Calculated properties

| crystal | space group | case | theory | result |
|---|---|---|---|---|
| CrSnS2 | R-3m | parallel spin configuration | optPBE-vdW | net moment 0.73 μB/atom |
| Na2Li4UO6 | P-3m1 | - | MN12-SX | computed band gap 3.54 eV |